{"formula": "aqueous-phase reaction of HO2⁻ with the silicon cluster model Si(SiH3)2(OH)-SiH3 that breaks the Si–Si bond but not the O–O bond", "case": "3 additional explicit water molecules, 1 M etchant, associative mechanism", "xc": "PBE0-D3(BJ)/SMD//B3LYP-D4", "remark": "this method missed its lab check", "Gibbs energy of the reactant complex relative to the separated reactants (25 °C) [kJ/mol]": -19.3, "Gibbs energy of the first transition state relative to the separated reactants (Si-O forms, 25 °C) [kJ/mol]": 24.1, "Gibbs energy of the first intermediate relative to the separated reactants (adduct, 25 °C) [kJ/mol]": 7.3, "Gibbs energy of the second transition state relative to the separated reactants (Si-Si breaks, 25 °C) [kJ/mol]": 42.4, "Gibbs energy of the second intermediate relative to the separated reactants (with the bond broken and a new group on the center, 25 °C) [kJ/mol]": 23.7, "Gibbs energy of the third transition state relative to the separated reactants (H transfer, 25 °C) [kJ/mol]": 23.1}